Computed values

Q: What does r2SCAN+rVV10 give for the etch step I2(g) → I (held as an anion, near the surface but with no covalent bond to it) + I (on a further Si), with the surface's Si-Si parted, and Si-H formed (the first reaction of I2 near the Si-Si back bond of (*Si)SiI3; once the site has reacted with 2 HI) on H-Si(100) surface (2×1, 1 H on each dimer atom) (periodic slab with a lateral area of 1.18 nm²) (remark: the saddle covers only part of the step)?
A: The scissile I–I bond length in the transition-state geometry is 2.99 Å and the lower bound on the magnitude of the TS imaginary frequency is 387 cm-1.